According to r2SCAN meta-GGA, Pb4S2SeTe (R3m) (remark: doubtful) has a m_e* of 0.15 m₀.
According to PET-OMAD-S (machine-learned potential), ZrSi2C3 (Imm2) (+3% axial strain along [010] at fixed cross-section) has a lowest zone-center optical phonon frequency (negative if imaginary) of 176.5 cm⁻¹.